DFT results

r2SCAN run on monoclinic LaBN2 (P2_1) finished: ρ = 5.61 g/cc, decomposition energy (negative if stable) = 44 meV per atom, cohesive energy (E_coh) = 6.45 eV/atom
r2SCAN run on cubic Cs2NaIrF6 (Fm-3m) finished: ρ = 5.90 g/cc, decomposition energy (negative if stable) = -16 meV per atom, cohesive energy (E_coh) = 4.03 eV/atom
r²SCAN+rVV10 run on Ba(IO3)2 (Pbcn) finished: ρ = 5.50 g/cc, decomposition energy (negative if stable) = 12 meV per atom, cohesive energy (E_coh) = 3.65 eV/atom [experiment: Ba(IO3)2 (C2/c): density = 5.23 g/cm³ (293 K)]
r2SCAN run on tetragonal Sc6Fe16Ga7Sb (I4/mmm) finished: ρ = 6.52 g/cc, decomposition energy (negative if stable) = 125 meV per atom, cohesive energy (E_coh) = 4.26 eV/atom, total density of states (TDOS) at E_F = 0.59 per eV per atom